MgRhIn in P-62m / DFT-r2SCAN / electrical resistivity due to phonon scattering at 300 K in the direction of highest conductivity (r²SCAN plus any spin-orbit coupling correction) 9.99 μΩ-cm
As2 Mg1 Zn2 in Ibca, #73 / DFT-HSE06 / calculated Eg (direct) 1.26 eV